| Formula | Case | Method | Quadrupole coupling eQVzz/h of ²⁷Al [MHz] | Net spin on the atom (in its Voronoi cell) [electrons] |
|---|---|---|---|---|
| wurtzite aluminum nitride | substitutional sodium impurity at the aluminum site (NaAl), charge +1, spin 3/2, about C3v symmetry, nucleus: Al with 4 N at 1.87 to 1.88 Å, 1.88 Å from the atom with the most spin, mean of 6 alike | r2SCAN on HSE06 geometries | 3.25 | -0.004 |